Calculated properties

formula	symmetry	system	method	remark	lowest Γ-point phonon frequency excluding acoustic modes (imaginary reported as negative) [1/cm]
CoAgCu	P3m1	-	MACE-MPA-0 (machine-learned potential)	not the ground state	68.23
CaF2-type cobalt disilicide	-	-1.5% biaxial strain in the (111) plane, other dimensions held	DFT (LDA)	-	362.9